crystal, case, method, remark, result
amorphous oxide of Ga and Zn in the atomic ratio 2:1, "O atom (neighbours Ga at 1.81 Å (which has 3 O), Zn at 1.92 Å (4 O), Zn at 1.95 Å (4 O); 2.14 Å from the defect) at an O vacancy (charge +1; the missing O was bonded to 2 Ga and 1 Zn; nearest metals Ga at 1.7 Å, Ga at 1.8 Å, Zn at 2.1 Å, Zn at 3.1 Å and Ga at 3.3 Å)", DFT-r2SCAN, a learned potential made the glass; this form is never the stable one in HSE06, net s spin on the atom (in its PAW sphere) 0.007 electrons; net p spin on the atom (in its PAW sphere) 0.080 electrons
low-density non-crystalline InGaZnO4 (mass density 5.24 g/cm³), "Zn atom (neighbours O at 1.92, 1.92 and 1.96 Å; nearest metal Ga at 2.66 Å; 2.22 Å from the defect) at an O vacancy holding one H (charge 0; as H on metal; the missing O was bonded to 2 In and 2 Zn; nearest metals In at 2.0 Å, Zn at 2.2 Å, Zn at 2.2 Å, In at 2.2 Å and Ga at 2.7 Å)", HSE06 on r²SCAN geometries, a learned potential made the glass; it may ionize in a larger cell; this form is never the stable one in HSE06, net s spin on the atom (in its PAW sphere) 0.039 electrons; net p spin on the atom (in its PAW sphere) 0.042 electrons; net d spin on the atom (in its PAW sphere) 0.032 electrons
amorphous In-Ga-Zn oxide (In:Ga:Zn = 1:2:1), "Ga atom (neighbours O at 1.84, 1.92 and 1.93 Å; nearest metal Ga at 2.85 Å; 3.09 Å from the defect) with the most spin in its sphere at an O vacancy holding one H (charge 0; as H on metal; the missing O was bonded to 1 In and 2 Ga; nearest metals Ga at 1.8 Å, Ga at 2.3 Å, Ga at 3.1 Å, In at 3.4 Å and Ga at 3.5 Å)", LAK on r²SCAN geometries, a learned potential made the glass; this form is never the stable one in HSE06, net s spin on the atom (in its PAW sphere) 0.206 electrons; net p spin on the atom (in its PAW sphere) 0.128 electrons; net d spin on the atom (in its PAW sphere) -0.001 electrons
amorphous oxide of Ga and Zn in the atomic ratio 1:5, "O atom (neighbours Ga at 1.85 Å (which has 4 O), Zn at 1.96 Å (3 O), Zn at 2.00 Å (4 O), Zn at 2.01 Å (4 O); 5.38 Å from the defect) at an O vacancy holding one H (charge 0; as H on metal; the missing O was bonded to 4 Zn; nearest metals Zn at 1.8 Å, Zn at 1.9 Å, Zn at 2.1 Å, Zn at 2.4 Å and Zn at 3.6 Å)", LAK on r²SCAN geometries, a learned potential made the glass; this form is never the stable one in HSE06, net s spin on the atom (in its PAW sphere) 0.005 electrons; net p spin on the atom (in its PAW sphere) 0.050 electrons
amorphous oxide of Ga and Zn in the atomic ratio 1:1, "Ga atom (neighbours O at 1.83, 1.84, 1.86 and 1.95 Å; nearest metal Zn at 2.77 Å; 4.62 Å from the defect) at an O vacancy holding one H (charge 0; as H on metal; the missing O was bonded to 1 Ga and 2 Zn; nearest metals Ga at 1.7 Å, Zn at 2.0 Å, Zn at 2.1 Å, Ga at 2.9 Å and Zn at 3.3 Å)", DFT-r2SCAN, a learned potential made the glass; it may ionize in a larger cell; this form is never the stable one in HSE06, net s spin on the atom (in its PAW sphere) 0.005 electrons; net p spin on the atom (in its PAW sphere) 0.002 electrons; net d spin on the atom (in its PAW sphere) 0.000 electrons
amorphous oxide of Ga and Zn in the atomic ratio 5:1, "O atom (neighbours Ga at 1.86 Å (which has 3 O), Ga at 1.88 Å (5 O), Ga at 1.96 Å (5 O); 3.44 Å from the defect) at an O vacancy holding one H (charge 0; as H on metal; the missing O was bonded to 3 Ga and 1 Zn; nearest metals Ga at 1.6 Å, Ga at 1.9 Å, Ga at 2.0 Å, Zn at 2.6 Å and Ga at 3.5 Å)", HSE06 on r²SCAN geometries, a learned potential made the glass; this form is never the stable one in HSE06, net s spin on the atom (in its PAW sphere) 0.008 electrons; net p spin on the atom (in its PAW sphere) 0.043 electrons
amorphous oxide of In and Ga in the atomic ratio 1:5, "Ga atom (neighbours O at 1.84, 1.85 and 1.97 Å; nearest metal In at 2.99 Å; 2.13 Å from the defect) with the most spin in its sphere at an O vacancy with one H 3.1 Å away (charge 0; as a hydroxyl; the missing O was bonded to 1 In and 2 Ga; the metals nearest to the vacant site are Ga at 1.5 Å, Ga at 1.5 Å, Ga at 3.0 Å, In at 3.0 Å and In at 3.4 Å)", HSE06 on r²SCAN geometries, a learned potential made the glass; this form is never the stable one in HSE06, net s spin on the atom (in its PAW sphere) 0.201 electrons; net p spin on the atom (in its PAW sphere) 0.148 electrons; net d spin on the atom (in its PAW sphere) 0.000 electrons
amorphous 3:1:1 indium-gallium-zinc oxide, "In atom (neighbours O at 2.10, 2.16, 2.21, 2.33 and 2.41 Å; H at 1.93 Å; nearest metal Zn at 2.85 Å; 1.93 Å from the defect) at an O vacancy holding one H (charge 0; as H on metal; the missing O was bonded to 2 In and 1 Zn; nearest metals In at 1.9 Å, Zn at 2.0 Å, In at 2.5 Å, Ga at 3.3 Å and In at 3.5 Å)", HSE06 on r²SCAN geometries, a learned potential made the glass; it may ionize in a larger cell; this form is never the stable one in HSE06, net s spin on the atom (in its PAW sphere) 0.007 electrons; net p spin on the atom (in its PAW sphere) 0.007 electrons; net d spin on the atom (in its PAW sphere) 0.003 electrons